| Compound | Symmetry | Case | Theory | Remark | Isotropic ⁵⁵Mn hyperfine coupling a [MHz] | Axial ⁵⁵Mn hyperfine coupling b (A∥ = a + 2b) [MHz] |
|---|---|---|---|---|---|---|
| wurtzite GaN | P6<sub>3</sub>mc, No. 186 | N self-interstitial adjacent to Mn at the Ga position (N<sub>i</sub>–Mn<sub>Ga</sub>), charge 0, spin 5/2, about C1 symmetry, nucleus: Mn with 5 N at 1.89 to 2.07 Å, part of the defect and with the most spin | DD-PBE0 on HSE06 geometries | transition-metal guests' couplings missed their lab check; a state with opposed spins is lower; not HSE06's ground state; the orbital term is left out, and may be large | -86.0 | -18.3 |